{"formula": "neutral Be atom interacting with a neutral In atom in vacuum", "case": "energies in the center-of-mass system, collision at zero impact parameter, lowest state found", "xc": "scalar-relativistic Hartree-Fock", "remark": "not checked against measurements", "distance of closest approach r_0 at E = 1 eV [Å]": 2.018, "distance of closest approach r_0 at E = 3 eV [Å]": 1.731, "distance of closest approach r_0 at E = 10 eV [Å]": 1.396, "distance of closest approach r_0 at E = 30 eV [Å]": 1.085, "distance of closest approach r_0 at E = 100 eV [Å]": 0.800, "distance of closest approach r_0 at E = 300 eV [Å]": 0.578}
{"formula": "neutral V atom interacting with a neutral Kr atom in vacuum", "case": "Φ = V/V_C, with V_C the bare-nucleus Coulomb repulsion, lowest electronic state found", "xc": "scalar-relativistic r²SCAN", "remark": "not checked against measurements; r2SCAN's free V atom has a configuration that isn't the lowest in CCSD(T)", "screening function at an interatomic distance of 1.5 Å": 0.00222, "screening function at an interatomic distance of 1.6 Å": 0.00161, "screening function at an interatomic distance of 1.8 Å": 0.000808, "screening function at an interatomic distance of 2 Å": 0.000385, "screening function at an interatomic distance of 2.2 Å": 0.000172, "screening function at an interatomic distance of 2.4 Å": 7.16e-05}
{"formula": "gas-phase dissociation Zn(acac)2 → Zn(acac) + acac", "case": "acac: acetylacetonato", "xc": "PBE0-D3(BJ)//ωB97X-D3(BJ)", "remark": "not checked against measurements", "bond dissociation energy (BDE) at 0 K [eV]": 4.19}
{"formula": "CH4 adsorbed on fluorinated monoclinic HfO2(001), with 7.6 bridging F per nm²", "case": "coverage 0.95 per nm², intact", "xc": "r²SCAN+rVV10", "remark": "one of several forms of this termination; the surface is metastable, as it has a lower form", "minimum C-Hf distance between adsorbate C and surface Hf [Å]": 3.07, "largest Δd(C-H) on adsorption [Å]": 0.008}
{"formula": "SrHgSn", "sg": "P63mc", "xc": "DFT-r2SCAN", "lattice parameter a [Å]": 4.930, "c-axis lattice parameter [Å]": 8.354}
{"formula": "Ir", "sg": "Fm-3m", "case": "migration of a substitutional Zn impurity atom into a neighboring V_Ir, migration path of 2.72 Å, initial-to-final site vector (0, 0.5, 0.5) in crystal coordinates", "xc": "LAK + a wind-force scattering model", "remark": "the same calculation in r2SCAN missed its lab check; its sign is often wrong in transition metals", "electron-wind coefficient K = Z*_wind ρ for current along the jump (negative for a push along the electron flow) [μΩ·cm]": 29}
{"formula": "splitting of chemisorbed SiClN(CH3)2 into adsorbed SiN(CH3)2 and a chlorine adatom on Si-terminated TaSi2(10-12)", "xc": "optB88-vdW//rev-vdW-DF2", "remark": "not checked against measurements", "energy change of the surface reaction, each species adsorbed on its own [eV]": -0.08}
{"formula": "clean TiN(100) surface", "case": "reaction BuSH → SH* + C4H9* (BuSH = butanethiol), cell footprint 1.16 nm², gas pressure set to 10 Pa", "xc": "transition-state theory on optB88-vdW//r²SCAN+rVV10", "remark": "r2SCAN+rVV10 missed its lab check on sticking probabilities; with estimated vibrations", "log10 of the rate constant from the adsorbed state in s⁻¹ at 250 °C": 4.6}
{"formula": "an isolated pair of neutral As atoms", "case": "lowest electronic state found, head-on collision, by centre-of-mass energy", "xc": "scalar-relativistic PBE0", "remark": "not checked against measurements", "distance of closest approach r_0 at E = 1000 eV [Å]": 0.595, "distance of closest approach r_0 at E = 3000 eV [Å]": 0.4143}
{"formula": "the reaction NH3* + Cl* → NH2* + HCl* on Co/Si-terminated CoSi(100)", "xc": "harmonic transition-state theory on r²SCAN+rVV10//rev-vdW-DF2", "remark": "the same calculation in rev-vdW-DF2 missed its lab check on barriers; the slab's lower magnetic state isn't used", "log10 k_fwd (s⁻¹ per site, unit coverages) at 200 °C": 1.3, "log10 k_fwd (s⁻¹ per site, unit coverages) at 300 °C": 3.2, "log10 k_fwd (s⁻¹ per site, unit coverages) at 400 °C": 4.6}
{"formula": "gaseous WO2Cl2", "case": "name: dichlorodioxotungsten", "xc": "ωB97M-V without VV10//ωB97X-D3(BJ)", "remark": "not checked against measurements", "static isotropic electronic polarizability α_iso [Å³]": 10.4}
{"formula": "elementary step CH3N* + * → CH2N* + H* on Mo(110)", "xc": "r²SCAN+rVV10//rev-vdW-DF2", "remark": "not checked against measurements", "energy change of the surface reaction, each species adsorbed on its own [eV]": -0.22}